Relaxed structures from a DFT study of these cases, among others:
- a bilayer of ZrSSe (Se-Zr-S from the bottom) on HfSe2 in AbC AcB stacking; sites lettered from the bottom, anions in capitals, strained to a common lattice
- a bilayer of ZrSSe (Se-Zr-S from the bottom) on HfSe2 in AbC BaC stacking; sites lettered from the bottom, anions in capitals, strained to a common lattice
- a bilayer of ZrSSe (Se-Zr-S from the bottom) on HfSe2 midway between AbC AcB and AbC BaC stacking; sites lettered from the bottom, anions in capitals, strained to a common lattice
- a bilayer of ZrSSe (Se-Zr-S from the bottom) on HfSe2 in AbC CbA stacking; sites lettered from the bottom, anions in capitals, strained to a common lattice
- a bilayer of ZrSSe (Se-Zr-S from the bottom) on HfSe2 sliding from AbC AcB to AbC BaC stacking; sites lettered from the bottom, anions in capitals, strained to a common lattice
- a bilayer of ZrSSe (Se-Zr-S from the bottom) on HfSe2 with its upper layer shifted 1/6 of the cell's long diagonal from AbC CbA stacking; sites lettered from the bottom, anions in capitals, strained to a common lattice
- a bilayer of ZrSSe (Se-Zr-S from the bottom) on HfSe2 with its upper layer shifted 5/12 of the cell's long diagonal from AbC CbA stacking; sites lettered from the bottom, anions in capitals, strained to a common lattice
- a bilayer of ZrSSe (Se-Zr-S from the bottom) on HfSe2 with its upper layer shifted 7/12 of the cell's long diagonal from AbC CbA stacking; sites lettered from the bottom, anions in capitals, strained to a common lattice

They can include metastable forms, forms that only their symmetry keeps from distorting, and reference structures, such as a clean host or a free molecule. Many lattices were held, and may come from another functional.

A free-standing sheet (1 Hf, 1 S, 3 Se and 1 Zr atoms), relaxed in r2SCAN+rVV10:
6
Lattice="3.2396 -1.8704 0 3.2396 1.8704 0 0 0 24" pbc="T T F"
Se 0 0 7.076
Hf 2.16 0 8.638
Se 4.319 0 10.199
Se 4.319 0 13.924
Zr 2.16 0 15.539
S 0 0 16.924

A free-standing sheet (1 Hf, 1 S, 3 Se and 1 Zr atoms), relaxed in r2SCAN+rVV10 with the layers' lateral shift held:
6
Lattice="3.2396 -1.8704 0 3.2396 1.8704 0 0 0 24" pbc="T T F"
Se 0.001 0 7.195
Hf 2.163 0 8.758
Se 4.316 0 10.319
Se 5.404 0 13.804
Zr 3.235 0 15.42
S 1.079 0 16.805

A free-standing sheet (1 Hf, 1 S, 3 Se and 1 Zr atoms), relaxed in r2SCAN+rVV10:
6
Lattice="3.2396 -1.8704 0 3.2396 1.8704 0 0 0 24" pbc="T T F"
Se 0 0 7.344
Hf 2.16 0 8.906
Se 4.319 0 10.468
Se 0 0 13.654
Zr 4.319 0 15.272
S 2.16 0 16.656

A free-standing sheet (1 Hf, 1 S, 3 Se and 1 Zr atoms), relaxed in r2SCAN+rVV10 with the layers' lateral shift held:
6
Lattice="3.2396 -1.8704 0 3.2396 1.8704 0 0 0 24" pbc="T T F"
Se 6.478 0 7.319
Hf 2.159 0 8.881
Se 4.321 0 10.444
Se 0.538 0 13.679
Zr 4.86 0 15.297
S 2.7 0 16.681

A free-standing sheet (1 Hf, 1 S, 3 Se and 1 Zr atoms), relaxed in r2SCAN+rVV10 with the layers' lateral shift held:
6
Lattice="3.2396 -1.8704 0 3.2396 1.8704 0 0 0 24" pbc="T T F"
Se 0 0 7.301
Hf 2.16 0 8.864
Se 4.319 0 10.426
Se 1.08 0 13.697
Zr 5.399 0 15.314
S 3.24 0 16.698

A free-standing sheet (1 Hf, 1 S, 3 Se and 1 Zr atoms), relaxed in r2SCAN+rVV10 with the layers' lateral shift held:
6
Lattice="3.2396 -1.8704 0 3.2396 1.8704 0 0 0 24" pbc="T T F"
Se 0.001 0 7.321
Hf 2.161 0 8.882
Se 4.318 0 10.445
Se 1.621 0 13.678
Zr 5.938 0 15.295
S 3.779 0 16.679

A free-standing sheet (1 Hf, 1 S, 3 Se and 1 Zr atoms), relaxed in r2SCAN+rVV10:
6
Lattice="3.2396 -1.8704 0 3.2396 1.8704 0 0 0 24" pbc="T T F"
Se 0 0 7.346
Hf 2.16 0 8.908
Se 4.319 0 10.471
Se 2.16 0 13.652
Zr 0 0 15.269
S 4.319 0 16.654

A free-standing sheet (1 Hf, 1 S, 3 Se and 1 Zr atoms), relaxed in r2SCAN+rVV10 with the layers' lateral shift held:
6
Lattice="3.2396 -1.8704 0 3.2396 1.8704 0 0 0 24" pbc="T T F"
Se 6.478 0 7.196
Hf 2.157 0 8.758
Se 4.323 0 10.32
Se 3.235 0 13.803
Zr 1.084 0 15.42
S 5.4 0 16.804

A free-standing sheet (1 Hf, 1 S, 3 Se and 1 Zr atoms), relaxed in rev-vdW-DF2:
6
Lattice="3.2246 -1.8617 0 3.2246 1.8617 0 0 0 24" pbc="T T F"
Se 0 0 7.091
Hf 2.15 0 8.679
Se 4.299 0 10.264
Se 4.299 0 13.875
Zr 2.15 0 15.514
S 0 0 16.909

A free-standing sheet (1 Hf, 1 S, 3 Se and 1 Zr atoms), relaxed in rev-vdW-DF2 with the layers' lateral shift held:
6
Lattice="3.2246 -1.8617 0 3.2246 1.8617 0 0 0 24" pbc="T T F"
Se 0.001 0 7.203
Hf 2.153 0 8.791
Se 4.295 0 10.377
Se 5.379 0 13.762
Zr 3.22 0 15.402
S 1.074 0 16.797

A free-standing sheet (1 Hf, 1 S, 3 Se and 1 Zr atoms), relaxed in rev-vdW-DF2:
6
Lattice="3.2246 -1.8617 0 3.2246 1.8617 0 0 0 24" pbc="T T F"
Se 0 0 7.348
Hf 2.15 0 8.936
Se 4.299 0 10.524
Se 0 0 13.614
Zr 4.299 0 15.258
S 2.15 0 16.651

A free-standing sheet (1 Hf, 1 S, 3 Se and 1 Zr atoms), relaxed in rev-vdW-DF2 with the layers' lateral shift held:
6
Lattice="3.2246 -1.8617 0 3.2246 1.8617 0 0 0 24" pbc="T T F"
Se 6.448 0 7.323
Hf 2.149 0 8.911
Se 4.301 0 10.499
Se 0.536 0 13.64
Zr 4.838 0 15.283
S 2.688 0 16.676

A free-standing sheet (1 Hf, 1 S, 3 Se and 1 Zr atoms), relaxed in rev-vdW-DF2 with the layers' lateral shift held:
6
Lattice="3.2246 -1.8617 0 3.2246 1.8617 0 0 0 24" pbc="T T F"
Se 0 0 7.304
Hf 2.15 0 8.892
Se 4.299 0 10.48
Se 1.075 0 13.659
Zr 5.374 0 15.301
S 3.225 0 16.696

A free-standing sheet (1 Hf, 1 S, 3 Se and 1 Zr atoms), relaxed in rev-vdW-DF2 with the layers' lateral shift held:
6
Lattice="3.2246 -1.8617 0 3.2246 1.8617 0 0 0 24" pbc="T T F"
Se 0 0 7.325
Hf 2.151 0 8.911
Se 4.298 0 10.5
Se 1.614 0 13.639
Zr 5.911 0 15.281
S 3.762 0 16.676

A free-standing sheet (1 Hf, 1 S, 3 Se and 1 Zr atoms), relaxed in rev-vdW-DF2:
6
Lattice="3.2246 -1.8617 0 3.2246 1.8617 0 0 0 24" pbc="T T F"
Se 0 0 7.35
Hf 2.15 0 8.937
Se 4.299 0 10.526
Se 2.15 0 13.614
Zr 0 0 15.256
S 4.299 0 16.65

A free-standing sheet (1 Hf, 1 S, 3 Se and 1 Zr atoms), relaxed in rev-vdW-DF2 with the layers' lateral shift held:
6
Lattice="3.2246 -1.8617 0 3.2246 1.8617 0 0 0 24" pbc="T T F"
Se -0.001 0 7.203
Hf 2.146 0 8.791
Se 4.304 0 10.377
Se 3.22 0 13.762
Zr 1.08 0 15.402
S 5.374 0 16.797

A free-standing sheet (1 Hf, 1 S, 3 Se and 1 Zr atoms), relaxed in optB86b-vdW:
6
Lattice="3.2201 -1.8591 0 3.2201 1.8591 0 0 0 24" pbc="T T F"
Se 0 0 7.085
Hf 2.147 0 8.675
Se 4.293 0 10.263
Se 4.293 0 13.876
Zr 2.147 0 15.517
S 0 0 16.915

A free-standing sheet (1 Hf, 1 S, 3 Se and 1 Zr atoms), relaxed in optB86b-vdW with the layers' lateral shift held:
6
Lattice="3.2201 -1.8591 0 3.2201 1.8591 0 0 0 24" pbc="T T F"
Se 0.001 0 7.198
Hf 2.15 0 8.787
Se 4.289 0 10.376
Se 5.372 0 13.763
Zr 3.216 0 15.405
S 1.073 0 16.802

A free-standing sheet (1 Hf, 1 S, 3 Se and 1 Zr atoms), relaxed in optB86b-vdW:
6
Lattice="3.2201 -1.8591 0 3.2201 1.8591 0 0 0 24" pbc="T T F"
Se 0 0 7.341
Hf 2.147 0 8.93
Se 4.293 0 10.52
Se 0 0 13.618
Zr 4.293 0 15.263
S 2.147 0 16.659

A free-standing sheet (1 Hf, 1 S, 3 Se and 1 Zr atoms), relaxed in optB86b-vdW with the layers' lateral shift held:
6
Lattice="3.2201 -1.8591 0 3.2201 1.8591 0 0 0 24" pbc="T T F"
Se 6.439 0 7.316
Hf 2.146 0 8.905
Se 4.295 0 10.495
Se 0.535 0 13.643
Zr 4.831 0 15.288
S 2.684 0 16.684

A free-standing sheet (1 Hf, 1 S, 3 Se and 1 Zr atoms), relaxed in optB86b-vdW with the layers' lateral shift held:
6
Lattice="3.2201 -1.8591 0 3.2201 1.8591 0 0 0 24" pbc="T T F"
Se 0 0 7.297
Hf 2.147 0 8.887
Se 4.293 0 10.477
Se 1.073 0 13.662
Zr 5.367 0 15.306
S 3.22 0 16.703

A free-standing sheet (1 Hf, 1 S, 3 Se and 1 Zr atoms), relaxed in optB86b-vdW with the layers' lateral shift held:
6
Lattice="3.2201 -1.8591 0 3.2201 1.8591 0 0 0 24" pbc="T T F"
Se 0 0 7.317
Hf 2.148 0 8.906
Se 4.292 0 10.496
Se 1.611 0 13.642
Zr 5.902 0 15.286
S 3.756 0 16.683

A free-standing sheet (1 Hf, 1 S, 3 Se and 1 Zr atoms), relaxed in optB86b-vdW:
6
Lattice="3.2201 -1.8591 0 3.2201 1.8591 0 0 0 24" pbc="T T F"
Se 0 0 7.343
Hf 2.147 0 8.931
Se 4.293 0 10.522
Se 2.147 0 13.617
Zr 0 0 15.26
S 4.293 0 16.658

A free-standing sheet (1 Hf, 1 S, 3 Se and 1 Zr atoms), relaxed in optB86b-vdW with the layers' lateral shift held:
6
Lattice="3.2201 -1.8591 0 3.2201 1.8591 0 0 0 24" pbc="T T F"
Se 6.439 0 7.198
Hf 2.143 0 8.787
Se 4.298 0 10.376
Se 3.215 0 13.763
Zr 1.077 0 15.405
S 5.367 0 16.802

A free-standing sheet (1 Hf, 1 S, 3 Se and 1 Zr atoms), relaxed in LDA:
6
Lattice="3.1747 -1.8329 0 3.1747 1.8329 0 0 0 24" pbc="T T F"
Se 0 0 7.181
Hf 2.116 0 8.753
Se 4.233 0 10.322
Se 4.233 0 13.81
Zr 2.116 0 15.434
S 0 0 16.819

A free-standing sheet (1 Hf, 1 S, 3 Se and 1 Zr atoms), relaxed in LDA with the layers' lateral shift held:
6
Lattice="3.1747 -1.8329 0 3.1747 1.8329 0 0 0 24" pbc="T T F"
Se 0 0 7.294
Hf 2.118 0 8.865
Se 4.231 0 10.436
Se 5.294 0 13.696
Zr 3.172 0 15.322
S 1.058 0 16.706

A free-standing sheet (1 Hf, 1 S, 3 Se and 1 Zr atoms), relaxed in LDA:
6
Lattice="3.1747 -1.8329 0 3.1747 1.8329 0 0 0 24" pbc="T T F"
Se 0 0 7.445
Hf 2.116 0 9.016
Se 4.233 0 10.59
Se 0 0 13.541
Zr 4.233 0 15.172
S 2.116 0 16.554

A free-standing sheet (1 Hf, 1 S, 3 Se and 1 Zr atoms), relaxed in LDA with the layers' lateral shift held:
6
Lattice="3.1747 -1.8329 0 3.1747 1.8329 0 0 0 24" pbc="T T F"
Se -0.001 0 7.422
Hf 2.116 0 8.993
Se 4.234 0 10.566
Se 0.528 0 13.565
Zr 4.763 0 15.196
S 2.646 0 16.578

A free-standing sheet (1 Hf, 1 S, 3 Se and 1 Zr atoms), relaxed in LDA with the layers' lateral shift held:
6
Lattice="3.1747 -1.8329 0 3.1747 1.8329 0 0 0 24" pbc="T T F"
Se 0 0 7.402
Hf 2.117 0 8.972
Se 4.233 0 10.546
Se 1.058 0 13.586
Zr 5.291 0 15.215
S 3.175 0 16.598

A free-standing sheet (1 Hf, 1 S, 3 Se and 1 Zr atoms), relaxed in LDA with the layers' lateral shift held:
6
Lattice="3.1747 -1.8329 0 3.1747 1.8329 0 0 0 24" pbc="T T F"
Se 0 0 7.423
Hf 2.118 0 8.993
Se 4.232 0 10.567
Se 1.588 0 13.565
Zr 5.819 0 15.194
S 3.704 0 16.577

A free-standing sheet (1 Hf, 1 S, 3 Se and 1 Zr atoms), relaxed in LDA:
6
Lattice="3.1747 -1.8329 0 3.1747 1.8329 0 0 0 24" pbc="T T F"
Se 0 0 7.448
Hf 2.116 0 9.017
Se 4.233 0 10.593
Se 2.116 0 13.54
Zr 0 0 15.169
S 4.233 0 16.553

A free-standing sheet (1 Hf, 1 S, 3 Se and 1 Zr atoms), relaxed in LDA with the layers' lateral shift held:
6
Lattice="3.1747 -1.8329 0 3.1747 1.8329 0 0 0 24" pbc="T T F"
Se 0 0 7.294
Hf 2.114 0 8.865
Se 4.235 0 10.436
Se 3.172 0 13.696
Zr 1.061 0 15.322
S 5.291 0 16.706

A free-standing sheet (1 Hf, 1 S, 3 Se and 1 Zr atoms), relaxed in r2SCAN+rVV10 with the layers' lateral shift held:
6
Lattice="3.2396 -1.8704 0 3.2396 1.8704 0 0 0 24" pbc="T T F"
Se 3.239 1.868 7.26
Hf 2.16 -0.002 8.823
Se 4.319 0.004 10.384
Se 1.08 0.464 13.739
Zr 5.399 0.47 15.355
S 3.24 0.469 16.74
